ωB97X-D3(BJ) predicts that the product complex of the gas-phase ligand exchange GaH2F + AlH3 → GaH3 + AlH2F (singlet) has a Mayer bond order (MBO) of the additional H–Al bond linking the reactants of 0.48 and a Hirshfeld charge of the first reactant fragment of -0.16 e.